First-principles data

Ca5AsP7 (Cm)
functional: HSE
remark: doubtful: it includes the strain energy of another functional's geometry
energy of mixing from Ca5P8 and Ca5As8 in the C2/m structure: -1.503 meV/atom